Calculated properties

[HISS+SOC] PbSn2Se2Te in P3m1, (11-20) surface, 6.5 Å film (remark: doubtful: it includes the strain energy of another functional's geometry): surface energy = 0.32 J/m2
[HSE06+D3] CdPSe2S in C2/m, No. 12, 2D form, 2 layers: calculated smallest direct gap = 2.868 eV, hole mass (harmonic mean over directions) = 0.553 m_e
[r2SCAN+rVV10] CoMg14Ge13O42 in R3, No. 146: largest spin moment on one atom = 3.229 μB
[PET-OMat-S (machine-learned potential)] RuO2 in Pa-3, Y substituting for Ru, 1 in 8: substitution energy = -5.48 eV
[HSE06] Th2N2S (11-20) in P-3m1, No. 164, 15.9 Å film: surface energy = 1.27 J/m2
[r²SCAN] AuCu2Zn, (110) film, about 9 Å thick ({101} on the underlying tetragonal axes), with Cd for the outermost Au (remark: doubtful): work function = 4.53 eV
[rev-vdW-DF2] PdPtSe3S in Cm, No. 8: volume = 21.8 Å³/atom
[PBEsol] Y4Ni6TlInGe8 in I-42m: bulk modulus = 114 GPa
[PBEsol] GaCa2GeAs in P2_1/m, No. 11: elastic Debye temperature = 255.7 K
[PBEsol] FeScSi in I4/mmm, No. 139: volume = 15.1 Å³/atom
[PET-OMat-S+D3(BJ) (machine-learned potential)] AgSrSbSe3 in P2_1/m, No. 11: bulk modulus = 42 GPa
[SevenNet-l3i5 (machine-learned potential)] Co2Ir in C2/m, No. 12: bulk modulus = 238 GPa
[PBEsol] InMnCsCl6 in P312, No. 149: bulk modulus = 17 GPa
[optB86b-vdW] Mg4KSb3 in P4/mmm, No. 123, neutral V_Sb center (8-fold site), 32-atom cell (remark: doubtful): net spin moment of the cell = 0.469 μB, largest spin moment on one atom = 0.006 μB
[HSE06] Cd8S2Se5Te in Cm, No. 8: calculated widest gap near the Fermi level = 1.156 eV, calculated gap between filled and empty levels = 1.156 eV
[MACE-MPA-0 (machine-learned potential)] FeVTa in P4/nbm, No. 125: elastic constant C44 = 42.58 GPa, highest zone-centre vibration of the computed cell = 243.8 cm⁻¹, Poisson's ratio (Hill average) = 0.345, longitudinal speed of sound in a polycrystal = 4.630 km/s, transverse speed of sound in a polycrystal = 2.253 km/s, elastic Debye temperature = 311.7 K
[HSEsol] MnB in Cmcm: density of states within about 0.4 eV of the Fermi level = 0.267 states/eV per atom, spin polarisation near the Fermi level = -20.28 %, largest spin moment on one atom = 2.976 μB
[r²SCAN] Hf3Sc3Ru4Ga2 in I4/mmm: volume = 17.2 Å³/atom
[HSE12] MgLa14Bi in P4/mmm, neutral Bi-on-La antisite (site 4 of 5), 32-atom cell: density of states within about 0.4 eV of the Fermi level = 1.000 states/eV per atom
[PBEsol] Au6Pd in P4/mmm, No. 123: volume = 17.9 Å³/atom
[PBEsol] TiAg8 in I4/mmm: volume = 16.7 Å³/atom
[PBEsol] Cd3BeTe4 in I-42m, No. 121: elastic constant C44 = 24.36 GPa, Poisson's ratio (Hill average) = 0.324, longitudinal speed of sound in a polycrystal = 3.474 km/s, transverse speed of sound in a polycrystal = 1.773 km/s, elastic Debye temperature = 188.9 K
[r2SCAN+SOC] Au2RhBa5 in Pbam, No. 55, neutral V_Au center, 32-atom cell, from the pure elements (remark: doubtful: it includes the strain energy of another functional's geometry): formation energy = 1.64 eV
[HSE06] manganese aluminum in Pm-3m, No. 221, Rh_Al center, 1 in 16 (remark: doubtful): net spin moment of the cell = 61.35 μB